DFT results

When Al$_{2}$B$_{2}$P$_{3}$As [P3m1] is calculated with PET-MAD-S 1.6 (machine-learned potential) (remark: without LO-TO splitting), the highest-frequency Γ mode without LO–TO splitting is 731 cm^-1.
When RuCo2CuRh2Al6 [Pmm2] is calculated with PET-OMat-S (machine-learned potential) (remark: without LO-TO splitting), the highest-frequency Γ mode without LO–TO splitting is 418 cm^-1.